Simulation summary

| Compound | Symmetry | System | Method | Near-Fermi-level density of states (DOS, window half-width ≈ 0.2 eV) [states/eV per atom] |
|---|---|---|---|---|
| TaNb₃P₄ | Pm, monoclinic | -0.5% uniaxial strain along [001] | AM05 | 0.698 |